Q: What does r²SCAN give for CaYAg2Ge2 (P-3m1)?
A: The DOS near EF (about ±0.2 eV) is 0.484 states/eV per atom, the shear modulus (VRH average) is 40.27 GPa, the Hill-averaged Young's modulus is 100.6 GPa, the elastic constant C11 is 155.1 GPa, the elastic constant C12 is 53.47 GPa and the elastic constant C13 is 37.34 GPa.

Q: What does LDA give for Sc3Pd2Ag (P4/mmm, #123)?
A: The DOS near EF (about ±0.2 eV) is 0.781 states/eV per atom.

Task: estimate the optPBE-vdW result for PtAg (P-3m1, #164) (in the unit cell of AuAg).
Answer: DOS near EF (about ±0.2 eV) 0.956 states/eV per atom and avg. Fermi velocity vF 3.888 10⁵ m/s

Q: What does LDA give for Ti6O (P-31m) (+3.6% uniaxial strain along [0001])?
A: The DOS near EF (about ±0.2 eV) is 0.832 states/eV per atom, the strain energy is 12.51 meV atom⁻¹ and the uniaxial stress (tension positive) is 7.836 GPa.

Task: estimate the N12 result for Sc6CuP2 (P-62m, #189).
Answer: DOS near EF (about ±0.2 eV) 1.361 states/eV per atom and largest atomic spin magnetic moment 0.000 μB

Task: estimate the r²SCAN result for BaRhCoAs2 (I-4m2).
Answer: DOS near EF (about ±0.2 eV) 0.767 states/eV per atom

Q: What does rev-vdW-DF2 give for Ta2TiC3 (Immm)?
A: The DOS near EF (about ±0.2 eV) is 0.309 states/eV per atom.

Q: What does GGA-PBEsol give for Ni6In2N (Fm-3m, #225) (remark: doubtful: the average over energy may be far from the value at the Fermi level itself, and can even change the other way)?
A: The DOS near EF (about ±0.2 eV) is 0.661 states/eV per atom.